When Co2ZrSi2 (No. 139) is calculated with mBEEF, the mean atomic volume is 13.0 Å3/atom. When CaMn2As2 (No. 164) is calculated with N12 (remark: not the ground state), the mean atomic volume is 17.5 Å3/atom. We ran PBEsol on BaAg2SnSSe3 (Cm) and found that its mean atomic volume is 26.5 Å3/atom. We ran LDA on Pd7Tl (No. 225) and found that its mean atomic volume is 14.9 Å3/atom. We ran PBEsol on BaMgNi5P2 (P4/mmm) and found that its mean atomic volume is 15.1 Å3/atom. When CrC2 (No. 191) is calculated with r2SCAN (remark: not the ground state), the mean atomic volume is 8.1 Å3/atom. When SrMoWS6 (No. 12) is calculated with HSE06, the mean atomic volume is 23.6 Å3/atom. When CaFe2Si2 (No. 139) (-1% uniaxial strain along [001]) is calculated with LDA (remark: doubtful), the mean atomic volume is 14.4 Å3/atom. We ran HSE06 on Ni12AlSi3 (No. 123) (+3% uniaxial strain along [001]) and found that its mean atomic volume is 10.6 Å3/atom. When CaZrTeO6 (No. 149) is calculated with PBEsol, the mean atomic volume is 13.7 Å3/atom. When Zr4PSe5 (No. 12) (+2.4% biaxial strain in the (001) plane) is calculated with PBEsol, the mean atomic volume is 22.9 Å3/atom. When TiPtTe4 (No. 10) is calculated with vdW-DF2, the mean atomic volume is 31.5 Å3/atom. When NbSn2S3Se3 (No. 146) (at 6 GPa) is calculated with rev-vdW-DF2, the mean atomic volume is 21.5 Å3/atom. We ran GFN1-xTB (tight binding) on HfTi5C4 (No. 156) (at 8 GPa) and found that its mean atomic volume is 12.2 Å3/atom. When Li2RaGeSe4 (No. 121) is calculated with PBEsol, the mean atomic volume is 26.0 Å3/atom. When HfTiAu8Zn6 (No. 65) (-1.2% uniaxial strain along [100]) is calculated with MACE-MPA-0 (machine-learned potential), the mean atomic volume is 16.8 Å3/atom.